Compound	Space group	Case	Functional	Result
Bi10Se3	#166	(0001) surface plane, terminated by Bi over Bi, Bi, Bi and Se	r²SCAN+rVV10	Δz of surface Bi (positive away from the slab center) 0.09 Å
Ho2FeC4	#72	(1 1 0) surface plane, terminated by Ho over C	r2SCAN	Δz of surface Ho (positive away from the slab center) -0.24 Å